Calculated properties

cassiterite (SnO₂), Ni at the Sn position, charge -1, spin 3/2, about D2h symmetry; DD-PBE0 on HSE06 geometries (remark: the ground state is unsure); sum of Ni atomic spin populations 2.20 electrons; sum of O atomic spin populations 0.79 electrons; sum of Sn atomic spin populations 0.01 electrons